| Formula | Space group | Case | Method | Remark | Result |
|---|---|---|---|---|---|
| MgBr₂·6H₂O | C2/m | - | r²SCAN+rVV10 | - | net magnetic moment 0.00 μB per atom |
| CdKSe₃Tl | Cc | temperature: 300 | Boltzmann equation in r²SCAN+rVV10 | - | mean lattice thermal conductivity at 300 K by the Boltzmann equation in r2SCAN 0.51 W/(m K); lattice thermal conductivity in its worst direction at 300 K by the Boltzmann equation in r2SCAN 0.29 W/(m K); ratio of the best direction's lattice thermal conductivity to the worst's at 300 K by the Boltzmann equation in r2SCAN 2.18; mean width of the phonons, as a share of their frequency, in r2SCAN with dispersion forces at 300 K 3.9 %; share of the lattice thermal conductivity that is tunnelling between modes in r2SCAN with dispersion forces at 300 K 32 % |
| Al₈Ir₇Os | Pm3̄m | - | DFT-PBEsol | - | bulk modulus 250 GPa |
| CrMnO₆V | P4̄2₁m | - | HSEsol | - | net magnetic moment 0.00 μB per atom |
| B₂O₂₃Si₈Zn₄ | P1 | - | DFT-r2SCAN | - | static dielectric constant 4.5 |
| Li2InAl | R-3m | - | r²SCAN, for the best-conducting or the mean polarisation | above a zero of ε1 at 0.67 eV that is too damped to count | energy of the lowest plasmon for the best-conducting or the mean polarisation 12.30 eV |
| Li3Mn5Te8 | P-4m2 | - | DFT-r2SCAN | - | formation energy -0.61 eV per atom |
| O₂SbTl | C2/c | - | DFT-r2SCAN | - | density 6.99 g/cm³; energy above competing phases 9 meV/atom; cohesive energy 3.77 eV/atom |
| O₂Si | P4₂/n | - | DFT-r2SCAN | - | net magnetic moment 0.00 μB per atom |
| AcO₄Pa | I4₁/amd | - | DFT-r2SCAN | - | density 9.79 g/cm³; energy above competing phases 56 meV/atom; cohesive energy 7.43 eV/atom |
| AlGaMg₂O₅ | Ima2 | (010) slab | DFT-r2SCAN | - | surface energy 1.35 J/m² |
| Ba2ZnSe3 | Pnma | temperature: 300, bands: hse06, carriers: holes, doping: 19 | phonons at Γ and the response to a field (r²SCAN+rVV10) | - | static permittivity, as AMSET was given it 12.3; polar phonon's effective energy 22 meV |